* rhombohedral Na8MgIn6TiS16 (space group No. 166), start: r²SCAN: derived from DFT (r2SCAN) band gap of the r2SCAN run from which G0W0 starts 0.47 eV
* tetragonal ScRh2As2 (space group No. 139): DFT-r2SCAN net magnetic moment 0.00 μB per atom